wurtzite ZnO (P6<sub>3</sub>mc, hexagonal); DFT (PBEsol); ΔH<sub>f</sub> -1.49 eV per atom; vs experiment: formation enthalpy = -348.28 kJ/mol (298.15 K)
MnCs<sub>3</sub>Br<sub>5</sub> (I4/mcm, tetragonal); r2SCAN meta-GGA; ΔH<sub>f</sub> -1.92 eV per atom
Tl<sub>3</sub>Zn<sub>3</sub>Nd<sub>2</sub> (Pmmm, orthorhombic); DFT (PBE); ΔH<sub>f</sub> -0.20 eV per atom
Al<sub>2</sub>InPAs<sub>2</sub> (Cm, monoclinic); PET-OMat-S (machine-learned potential); ΔH<sub>f</sub> -0.42 eV per atom